Computed values

We ran RPBE//r2SCAN+rVV10 on the etch step *InCl2 + HCl(g) → *InCl2-Cl + H (on 1 O) (HCl splitting its H-Cl bond; once the site has reacted with 2 HCl) on bare (111) surface of cubic bixbyite In₂O₃ (simulation cell of 1.78 nm²) (remark: not checked against measurements; other bonds change too; the product isn't quite the equation's; the reference surface relaxed to a lower form) and found that its reverse activation energy is 0.56 eV.
When the reaction O-H* + O-SiH3* → (O)2SiH2* + H2 (later ligand exchange; following O-H* + SiH3(NiPr2) → O-SiH3* + HNiPr2; the grafted Si is bonded to two O of the surface) on hydroxylated monoclinic HfO2(-111), with 2.3 terminal OH and 2.3 bridging OH per nm² (1.31 nm² cell) is calculated with RPBE//r2SCAN+rVV10 (remark: r2SCAN+rVV10 missed its lab check on barriers; a higher saddle may lie on the way; the saddle covers only a later part of the step; the saddle covers only part of the step), the reverse activation barrier Ea,r with respect to the adsorbed products is 0.22 eV.
We ran HSE06-D3(BJ)//r2SCAN+rVV10 on the etch step *TiF + *O + HF(g) + H2O(g) → *TiF-F + *O-H + H2O(g) (HF splitting its H-F bond over TiF and O, with H2O as the proton's relay) on fluorinated rutile TiO₂(110) surface with 5.2 terminal and 5.2 bridging F atoms per nm² (surface area of 1.15 nm² per cell) (remark: not checked against measurements; a higher saddle may lie on the way; sensitive to the slab's thickness; the product is barely a minimum; the saddle covers only a later part of the step; the saddle covers only part of the step; the surface is metastable, as it has a lower form) and found that its reverse barrier height referenced to the adsorbed products is 0.04 eV.
We ran RPBE//r2SCAN+rVV10 on the etch step ClF3(g) → ClF2 (on a further N) + F (on the site's own Si), with none of the surface's bonds parted (the first reaction of ClF3 near the Si-N back bond of (*N)SiF3; once the site has reacted with 2 HF) on amorphous Si3N4 with 4.3 F and 4.3 NH per nm² (at a site with one Si that starts bonded to F at 1.57, F at 1.58, F at 1.58 and N at 1.67 Å, 1.16 nm² cell) (remark: r2SCAN+rVV10 missed its lab check on barriers; another bond may react more easily; its edge-sharing tetrahedra may be unusually reactive; one patch of a glass that a learned potential made; one site of one small amorphous model; the product is barely a minimum; the surface is metastable, as it has a lower form) and found that its reverse activation energy is 0.01 eV.
We ran hybrid DFT (HSE06) on a Si•(Si₂O) dangling bond near the SiO₂/Si₀.₇₅Ge₀.₂₅(001) interface with the Si₀.₇₅Ge₀.₂₅ held to the Si in-plane lattice (0.7 Å into the Si0.75Ge0.25 from interface 2, total charge +1, reaction: Si-F → bare Si + F in a nearby bond) (remark: one path at one site in one model; more than one step, with one saddle converged; not checked against measurements) and found that its reverse activation energy is 1.28 eV.
When the etch step (*Ge)2(*GeCl)SiCl + Cl(g) → (*Ge)(*GeCl)SiCl2 + *Ge• (Cl• breaking the Si-Ge back bond, from the Si side) on Si₀.₅Ge₀.₅(100)-(2×1) with its dimer atoms each bearing one Cl (Si site with initial d(Si–Cl) = 2.04 Å and d(Si–Ge) = 2.38, 2.39, 2.46 Å, 1.22 nm² supercell) is calculated with HSE06-D3(BJ)//r2SCAN+rVV10 (remark: this method missed its lab check on barriers; a structure isn't fully relaxed; its electronic state is in doubt; one random arrangement of the alloy; semilocal DFT tends to lower or remove radicals' barriers; the saddle may be that of another motion), the reverse activation energy is 1.31 eV.
We ran RPBE//r2SCAN+rVV10 on the reaction SiH4(g) + NH2* → NH(SiH3)* + H2(g) (exchange with a surface group; the two bonds swap partners) at a surface Ga atom on H-terminated GaN(0001) apart from the reaction site (three out of four top-layer atoms carry H, as does an Ga next to the site, 1.05 nm² simulation cell) (remark: not checked against measurements; a higher saddle may lie on the way; the saddle covers only a later part of the step; the saddle covers only part of the step; the surface rearranged as it relaxed) and found that its Eb,rev referenced to the adsorbed products is 0.41 eV.
We ran HSE06-D3(BJ)//r2SCAN+rVV10 on the reaction O-H* + Ti(NEtMe)4 → O-Ti(NEtMe)3* + HNEtMe (first ligand exchange) on (101) face of α-cristobalite (SiO₂) bearing 4.9 single silanols (≡Si–OH) per square nanometre (in-plane supercell area of 1.63 nm²) (remark: r2SCAN+rVV10 missed its lab check on barriers; a higher saddle may lie on the way; the saddle covers only a later part of the step; the saddle covers only part of the step) and found that its reverse activation barrier Ea,r with respect to the adsorbed products is 0.54 eV.
We ran r2SCAN+rVV10 on the etch step (*Si)3SiBr + Cl(g) → Si-Cl-Si, with the radical bridging the two atoms whose bond has parted (Cl• breaking the Si-Si back bond) on Si(111) with one Br on each top Si atom (surface area of 1.15 nm² per cell) (remark: this method missed its lab check on barriers; a higher saddle may lie on the way; a lower path may exist; any barrier to the etchant's arrival is left out; semilocal DFT tends to lower or remove radicals' barriers; the saddle covers only a later part of the step; the saddle covers only part of the step) and found that its backward barrier from an intermediate is 0.17 eV.
We ran HSE06-D3(BJ)//r2SCAN+rVV10 on the etch step *OH + *OH → *O + H2O(g) (H2O forming from OH and a neighbouring OH; once the site has reacted with 2 HCl) on bare (010) surface of β-Ga₂O₃ (simulation cell of 1.37 nm²) (remark: not checked against measurements; a higher saddle may lie on the way; the initial surface may have a lower form; the saddle covers only a later part of the step; the saddle covers only part of the step; the surface is metastable, as it has a lower form) and found that its reverse activation barrier with respect to the adsorbed final state is 0.43 eV.
When a Si dangling bond (backed by three Si) near the interface of HfO2 on Si(001) (0.6 Å into the Si from interface 1, the upper (001) face of Si against HfO2, total charge 0, reaction: Si• + NH3 → Si-NH2 + H) is calculated with hybrid DFT (HSE06) (remark: one path at one site in one model; the bonds that change differ from those named; the released atom ends up bonded, not free; the products have a lower arrangement; not checked against measurements), the reverse activation energy is 0.80 eV.
We ran RPBE//r2SCAN+rVV10 on the etch step (*Ge)2Ge(OH)2 + H2O(g) + NH3(g) → (*Ge)Ge(OH)3 + *GeH + NH3(g) (H2O breaking the Ge-Ge back bond, with NH3 as the proton's relay; once the site has reacted with 1 H2O) on (100) germanium with a 2×1 dimer reconstruction and every dimer atom singly H-terminated (simulation cell of 1.28 nm²) (remark: r2SCAN+rVV10 missed its lab check on barriers; a barrierless path may exist; a higher saddle may lie on the way; the saddle covers only a later part of the step; the saddle covers only part of the step) and found that its reverse activation barrier with respect to the adsorbed final state is 1.09 eV.
We ran hybrid DFT (HSE06) on an As dangling-bond defect (Ga2In back-bonded) in the near-interface region of the Al₂O₃/In₀.₅Ga₀.₅As(110) stack (1.1 Å into the In0.5Ga0.5As from interface 2, the lower (110) face of In0.5Ga0.5As against Al2O3, total charge 0, reaction: As-H → bare As + H on a nearby anion) (remark: one path at one site in one model; an end point may not be fully relaxed; the climb out of an intermediate well exceeds this barrier; more than one step, with one saddle converged; not checked against measurements) and found that its reverse activation energy is 0.84 eV.
When an O vacancy near the interface of amorphous La2O3 on amorphous SiO2 (1.2 Å into the amorphous SiO2 from interface 1, total charge 0, reaction: Si-Si + H2O → Si-OH + H-Si) is calculated with RPBE (remark: one path at one site in one model; a route with other bond changes is lower; not checked against measurements), the reverse activation energy is 2.67 eV.
We ran ωB97M-V//r2SCAN+rVV10 on the etch step *AlCl2 + Cl2(g) → *AlCl2-Cl + Cl (on 1 Al and 1 N), where Cl is shared with Al (Cl2 splitting its Cl-Cl bond; once the site has reacted with 2 Cl2) on bare AlN(10-10) (0.93 nm² cell) (remark: not checked against measurements; a barrierless path may exist; a higher saddle may lie on the way; a lower path may exist; other bonds change too; the product is barely a minimum; the product isn't quite the equation's; the saddle covers only a later part of the step; the saddle covers only part of the step) and found that its reverse activation energy is 0.00 eV.